DFT results

1. a-GaZnO (Ga:Zn = 1:5), 12 Ga atoms, quenched structure 5, no defects: HSE06 on r2SCAN geometries (remark: such values missed their lab check; a learned potential made the glass) mean absolute ⁷¹Ga quadrupolar coupling constant C_Q over all sites 14.2 MHz